With r²SCAN+rVV10 with HSE06 band edges, we obtain for a substitutional Ru impurity at the B site in hexagonal BN a transition level below conduction band (-2/-3) of 0.03 eV.
Calculations on H in an interstitial position in TiLiF5 [C2/c] with DD-RSH-CAM yield a transition level below conduction band (+1/0) of 2.67 eV and a transition level below conduction band (0/-1) of 0.88 eV.
Calculations on a Ti antisite on the Sr site in Ruddlesden-Popper TiSr2O4 with r²SCAN with HSE06 band edges (remark: further charges may be stable) yield a transition level below conduction band (+2/+1) of 0.02 eV.
Calculations on a substitutional Cl impurity at the O site in SnTiO4 [I41md] (8b site (0, 0.2, 0.24)) with r²SCAN with HSE06 band edges (remark: further charges may be stable) yield a transition level below conduction band (+1/0) of 0.18 eV.
With DD-RSH-CAM, we obtain for O vacancy in Ba2CaWO6 [I4/m] (site 4e at 0 0 0.27) (remark: further charges may be stable) a transition level below conduction band (+1/0) of 0.90 eV.
With DD-RSH-CAM, we obtain for a substitutional F impurity at the O site in PdSe2O5 [C2/c] (crystallographic site 8f, atomic coordinates (0.13, 0.23, 0.13)) a transition level below conduction band (0/-1) of 1.32 eV.
Calculations on Mn on W's site in TmAcWO6 [P312] with r²SCAN with HSE06 band edges (remark: 4f levels left out) yield a transition level below conduction band (-2/-3) of 0.39 eV.
With HSE06, we obtain for a Ba vacancy in TiMg3BaN4 [Cm] a transition level below conduction band (-1/-2) of 2.38 eV.
Calculations on Zn on Ba's site in BaZn2(AsO4)2 [P21/c] with r²SCAN with HSE06 band edges yield a transition level below conduction band (0/-1) of 0.41 eV.
Calculations on an O vacancy in dolomite-type BaTiB2O6 with DD-RSH-CAM (remark: further charges may be stable; The perfect crystal gains by a distortion that a defect or a carrier set off in another calculation, so it is probably unstable at 0 K, and these numbers are for the undistorted form) yield a transition level below conduction band (+2/+1) of 2.13 eV.
With r²SCAN with HSE06 band edges, we obtain for interstitial Ti in Ti2La2O7 [P21] (remark: further charges may be stable) a transition level below conduction band (+3/+2) of 0.43 eV.
Calculations on a substitutional Zr impurity at the Sc site in monoclinic wolframite NbScO4 with r²SCAN with HSE06 band edges (remark: further charges may be stable) yield a transition level below conduction band (+1/0) of 0.62 eV.